Computed values

## Be₁₆Si₁₆BiAs₁₅P₁₆ in P1
r2SCANh results
net magnetic moment μ: 0.0 μB/atom

## Ti₂CaBaO₆ in Amm2, (010)-oriented surface, slab: large
the study of adsorption in HSE06 (starting from r2SCAN's structures) results
H adsorption energy (HSE06): 0.01 eV

## Si3As4 in I-42m
r2SCAN+rVV10 results
mass per unit volume: 4.23 g/cc
E_hull (compound itself excluded from the hull): 53 meV per atom
cohesive energy (E_coh): 3.87 eV per atom

## LuBi16Sc15O48 in R3
r2SCANh results
calculated fundamental gap including spin–orbit effects: 3.90 eV
mass per unit volume: 7.42 g/cc
E_hull (compound itself excluded from the hull): 34 meV per atom

## BeAg₂SiO₄ in I4̄, (213)-oriented surface
r²SCAN results
surface energy per unit area: 0.9 J m⁻²

## Zr₂CsSb₃O₁₂ in R3̄c
r²SCAN results
mass per unit volume: 4.36 g/cc
E_hull (compound itself excluded from the hull): 167 meV per atom
cohesive energy (E_coh): 5.14 eV per atom

## ordered SrSe₀.₅S₀.₅ in R3̄m
G0W0 with spin-orbit coupling results
calculated E_g: 4.0 eV

## Re₃Se₇Br₇ in P31c
HSE results
calculated lowest direct bandgap: 2.12 eV

## ZnMg₂O₃ in P3̄m1
r²SCAN results
single-particle level of the hole polaron measured from the VBM: 1.48 eV
E_ST(h⁺): 0.51 eV

## Pa₂Pb₂O₇ in P1
r²SCAN results
formation energy from the elements: -2.9 eV per atom

## Bi₂Rh₂Li₃ in R3̄m
r²SCAN results
calculated E_g: 0.0 eV

## Fe₄Sm₃LaO₁₂ in Pm, (121)-oriented surface
r2SCAN+U results
surface energy per unit area: 1.3 J m⁻²

## Ga₅Co₂Ti₂Zr₂ in P2/m
r²SCAN results
bulk modulus B_0: 121 GPa

## Bi4As2Se3 in P-3m1, Ge on Bi's site
the study of a defect in HSE06 (with r2SCAN+rVV10's lattice and size correction) results
E_C − E_D (HSE06): 0.36 eV
HSE06 acceptor ionisation energy of the defect, measured from the top of the valence band: 0.29 eV
HSE06 energy separation between the deepest defect level and the nearest band edge: 0.29 eV

## Zr₃O in R3̄c
r²SCAN results
net magnetic moment μ: 0.0 μB/atom

## Cd2ZnTe3 in Cc, start: r²SCAN
G0W0@r2SCAN results
minimum direct G0W0 band gap (r2SCAN starting point): 2.00 eV
direct QP gap minus fundamental QP gap (G_0W_0 from r2SCAN): 0.00 eV

## In5Bi2Te in Cm
r2SCAN+rVV10 results
atomic volume: 29 Å³/atom

## Cu₂Y₅ in C2/c
r²SCAN results
net magnetic moment μ: 0.0 μB/atom

## anti-Ruddlesden-Popper Ca4Sb2O in I4/mmm
r2SCAN+rVV10 results
mass per unit volume: 3.95 g/cc
E_hull (compound itself excluded from the hull): -73 meV per atom
cohesive energy (E_coh): 4.35 eV per atom

## double perovskite TaAlSr₂O₆
r²SCAN results
formation energy from the elements: -3.4 eV per atom

## RhNiGe₂ in Pmc2₁, (110)-oriented surface
the study of adsorption in the RPA (on RPBE's orbitals and structures) results
ΔE_RPA(top − best non-top site) for CO: -0.29 eV

## TiZr₃Pb₄O₁₂ in I4mm, Zr on the Pb site
the study of a defect (r2SCAN, against HSE06's band edges, with one trapped carrier's self-interaction removed) results
defect formation energy for a midgap Fermi level, minimized over the allowed atomic chemical potentials: 0.14 eV

## GaIr₂Sm₂ in Immm, (112)-oriented surface
the study of adsorption in the RPA (on RPBE's orbitals and structures) results
ΔE_RPA(top − best non-top site) for CO: 0.20 eV

## Al₂CoHf in Cmcm
DFT-LDA results
net magnetic moment μ: 0.0 μB/atom

## CrNb₃₆Si₂₃ in Pmm2
GGA-PBEsol results
formation energy from the elements: -0.7 eV per atom

## ordered Cd₀.₈Zn₀.₂Te in R3m, neutral Cd vacancy defect, under cadmium-rich conditions
r2SCAN+rVV10 results
defect formation enthalpy ΔH_f: 2.5 eV

## Fe5Pt6Ge in Immm, (011) surface
r²SCAN results
WF: 4.7 eV

## InAu₂Th in Fm3̄m
r²SCAN results
modulus of rigidity: 22 GPa
modulus of elasticity: 63 GPa

## Zr₇O₁₁N₂ in P1
r2SCAN+rVV10 results
bulk modulus B_0: 213 GPa

## BiGeTe3 in P-31m, neutral Te vacancy
r²SCAN results
total magnetic moment change ΔM upon vacancy formation: 0.00 Bohr magnetons

## InBiO₄ in P2/c
HSE06 with spin-orbit coupling results
calculated E_g: 1.1 eV

## BiSb₇F₄₀ in P1̄
rev-vdW-DF2 results
net magnetic moment μ: 0.0 μB/atom